Simulation summary

the tetragonal AlY2Zn (110) surface [P4/mmm, No. 123] (film thickness 10.0 Å) was studied in r2SCAN+SOC, where its density of states within about 0.2 eV of the Fermi level equals 0.848 states/eV per atom. the cubic CuMgNiSc (110) surface [F-43m, No. 216] (film thickness 4.4 Å) was studied in r2SCAN, where its density of states within about 0.2 eV of the Fermi level equals 0.847 states/eV per atom. The (11-20) surface of La3P2S [P-3m1] (8.4 Å film) was studied in WC, where its density of states within about 0.2 eV of the Fermi level equals 0.459 states/eV per atom. The (110) surface of PuRu [Pm-3m] (7.0 Å film) was studied in PBEsol (remark: doubtful), where its density of states within about 0.2 eV of the Fermi level equals 2.979 states/eV per atom, its spin polarisation near the Fermi level equals 71.93 % and its largest spin moment on one atom equals 4.860 μB. Within r2SCAN+SOC, tetragonal IrNb2Si2 [P4/mbm, No. 127] is found to have a density of states within about 0.2 eV of the Fermi level of 0.800 states/eV per atom. Within SOGGA, a film with its surfaces parallel to the (101) planes of Nb2Ta5 (parent-cubic {710} orientation, thickness of about 10 Å, with replacement of the outermost tantalum by tungsten) is found to have a density of states within about 0.2 eV of the Fermi level of 1.053 states/eV per atom. The (001) surface of ZrCoGa2 [Cmcm] (9.5 Å film) was studied in r2SCAN+rVV10, where its density of states within about 0.2 eV of the Fermi level equals 0.463 states/eV per atom. the rhombohedral Au4LaMgZn2 (10-10) surface [R-3m, No. 166] (film thickness 6.4 Å) was studied in r2SCAN+SOC, where its density of states within about 0.2 eV of the Fermi level equals 0.426 states/eV per atom. the orthorhombic Ag3AuLa3 (100) surface [Imm2, No. 44] (film thickness 7.4 Å) was studied in optPBE-vdW, where its density of states within about 0.2 eV of the Fermi level equals 0.991 states/eV per atom. the orthorhombic NbW (010) surface [Cmmm, No. 65] (film thickness 6.8 Å) was studied in rMS-RPBEl, where its density of states within about 0.2 eV of the Fermi level equals 0.982 states/eV per atom. Within MGGAC, the orthorhombic SiV5 (010) surface [Cmmm, No. 65] (film thickness 12.2 Å) is found to have a density of states within about 0.2 eV of the Fermi level of 0.955 states/eV per atom. Within HISS+SOC, the orthorhombic NbO8TiW2 (010) surface [Cmmm, No. 65] (film thickness 10.3 Å) is found to have a density of states within about 0.2 eV of the Fermi level of 0.277 states/eV per atom. the hexagonal Ca3Mg4 (10-10) surface [P63/m, No. 176] (film thickness 8.1 Å) was studied in AM05, where its density of states within about 0.2 eV of the Fermi level equals 0.759 states/eV per atom. Within HSE12, a (11-20) film of BaMgAu2 (about 14 Å thick (on the ordered crystal's own axes)) is found to have a density of states within about 0.2 eV of the Fermi level of 0.421 states/eV per atom. the tetragonal AsBaBiCu (100) surface [P4/nmm, No. 129] (film thickness 6.5 Å) was studied in PBEsol (remark: doubtful), where its density of states within about 0.2 eV of the Fermi level equals 0.800 states/eV per atom. the tetragonal Au3In4Sn2 (100) surface [I-4m2, No. 119] (film thickness 9.3 Å) was studied in PBEsol, where its density of states within about 0.2 eV of the Fermi level equals 0.430 states/eV per atom.